At the harmonic transition-state theory on RPBE//rev-vdW-DF2 level, the reaction Ir(C2H4)2(acac)* → Ir(CH3C(O)CC(CH3)O)(C2H4)2* + H* on Ir(111) precovered with 6.2 CH3 per nm² (1.61 nm² cell, acac: acetylacetonate) (remark: may be too fast, as any rise to the separated fragments isn't counted) shows a log10(s$_{r}$) at 300 °C, with s$_{r}$ the reactive sticking coefficient without blocking by the layer of -44.3.
According to DFT (r2SCAN), an O atom (bonded to 1 In and 2 Ga; 3.02 Å from the defect) at interstitial H (charge +1; as a hydroxyl; nearest metals Ga at 2.3 Å, Ga at 2.5 Å, Ga at 2.6 Å, In at 2.8 Å and In at 2.9 Å) in amorphous In-Ga oxide (In:Ga = 1:2) (remark: not checked against measurements; a learned potential made the glass; without the cell's charged background, about 0.2 eV higher per unit of positive charge; with the core hole its sign may differ) has an initial-state chemical shift of the O 1s binding energy from its mean in the defect-free film of 0.11 eV and an O 1s binding energy shift in the initial-state approximation, relative to the same atom without the defect of 0.05 eV.
According to r²SCAN+rVV10, one NO molecule in porous organosilicate glass (SiCOH) with two methyl groups to three Si (modelled as Si27C18O45H54) (at one cell's lowest site, centred 2.82 Å from the nearest atom of the undisturbed glass, closest contact N to H 2.67 Å, at rest) (remark: the glass is a bond-switching model; the search can miss sites where the gas takes an electron or reacts) has a highest harmonic frequency of the guest (host atoms fixed) of 1980 1/cm, an ω$_{harm}$ of the guest (2nd highest mode, fixed host) of 90 1/cm, a 3rd highest guest harmonic frequency in the frozen-host approximation of 70 1/cm, an ω$_{harm}$ of the guest (4th highest mode, fixed host) of 60 1/cm, an ω$_{harm}$ of the guest (5th highest mode, fixed host) of 40 1/cm and an ω$_{harm}$ of the guest (6th highest mode, fixed host) of 30 1/cm.
According to LAK with a full core hole on r²SCAN geometries, an O atom (neighbours Zn at 1.98 Å (which has 4 O), Zn at 2.00 Å (4 O), Zn at 2.03 Å (4 O), Zn at 2.04 Å (4 O)) in amorphous Ga-Zn oxide (Ga:Zn = 1:5) (defect-free, quenched sample 4, 1 eV broadening, energy scale calibrated to ZnO's measured peak) (remark: such values missed their lab check; a learned potential made the glass) has a X-ray absorption onset E$_{onset}$ at the O K edge (0.25 Mb criterion) of 532.02 eV, a center of gravity of the O K-edge absorption from 528 to 548 eV of 538.30 eV, a photon energy of the 1st of 4 absorption maxima at the oxygen K edge of 534.7 eV, an O K-edge XAS peak position (peak 2 of 4) of 537.0 eV, an O K-edge photoabsorption peak location (no. 3 of 4) of 542.8 eV and an O K-edge XANES peak energy (peak 4 of 4) of 545.4 eV.